Computed values

non-crystalline InGaZnO4, O atom (bonded to 2 In and 1 Zn; 3.45 Å from the defect) at interstitial H (charge +1; as a hydroxyl; nearest metals In at 2.5 Å, In at 2.7 Å, In at 2.7 Å, Ga at 2.7 Å and Ga at 2.8 Å); HSE06 on r2SCAN geometries (remark: such values missed their lab check; a learned potential made the glass); quadrupole coupling C_Q of ¹⁷O: 5.92 MHz
non-crystalline In–Ga–Zn oxide with [In]:[Ga]:[Zn] = 5:1:3, O atom (bonded to 3 In and 1 Zn at 1.95 to 2.31 Å), sample 2, generated by quenching, no defect introduced; HSE06 on r2SCAN geometries (remark: such values missed their lab check; a learned potential made the glass); quadrupole coupling C_Q of ¹⁷O: 1.83 MHz
non-crystalline In–Ga–Zn oxide with [In]:[Ga]:[Zn] = 1:1:2, O atom (bonded to 3 In; 3.87 Å from the defect) at interstitial H (charge +1; as a hydroxyl; nearest metals Ga at 2.3 Å, Zn at 2.4 Å, Ga at 2.7 Å, Zn at 2.9 Å and Ga at 3.6 Å); r2SCAN meta-GGA (remark: such values missed their lab check; a learned potential made the glass); quadrupole coupling C_Q of ¹⁷O: 5.15 MHz; field-gradient asymmetry η: 0.57
non-crystalline Ga2O3, O atom (bonded to 3 Ga at 1.85 to 1.98 Å), sample 1, generated by quenching, no defect introduced; r2SCAN meta-GGA (remark: such values missed their lab check; a learned potential made the glass); quadrupole coupling C_Q of ¹⁷O: -4.74 MHz; field-gradient asymmetry η: 0.72
amorphous indium-zinc oxide (5:1 In:Zn), O atom (bonded to 3 In and 1 Zn at 1.95 to 2.56 Å), sample 1, generated by quenching, no defect introduced; HSE06 on r2SCAN geometries (remark: such values missed their lab check; a learned potential made the glass); quadrupole coupling C_Q of ¹⁷O: 2.55 MHz
non-crystalline In–Ga–Zn oxide with [In]:[Ga]:[Zn] = 10:1:1, O atom (bonded to 4 In; 3.49 Å from the defect) at an O vacancy (charge +2; the missing O was bonded to 3 In and 1 Zn; nearest metals Zn at 2.3 Å, In at 2.3 Å, In at 2.4 Å, In at 2.7 Å and Zn at 3.1 Å); r2SCAN meta-GGA (remark: such values missed their lab check; a learned potential made the glass); quadrupole coupling C_Q of ¹⁷O: 0.85 MHz; field-gradient asymmetry η: 0.71
non-crystalline In–Ga–Zn oxide with [In]:[Ga]:[Zn] = 2:1:1, O atom (bonded to 3 In and 1 Zn at 1.96 to 2.30 Å), sample 4, generated by quenching, no defect introduced; HSE06 on r2SCAN geometries (remark: such values missed their lab check; a learned potential made the glass); quadrupole coupling C_Q of ¹⁷O: -2.42 MHz
amorphous In-Ga-Zn oxide (In:Ga:Zn = 2:2:1), O atom (bonded to 1 In, 1 Ga and 1 Zn at 1.83 to 2.13 Å) (the lower in coupling of 2 such), defect-free, quenched sample 1; LAK on r2SCAN geometries (remark: such values missed their lab check; a learned potential made the glass); quadrupole coupling C_Q of ¹⁷O: 4.95 MHz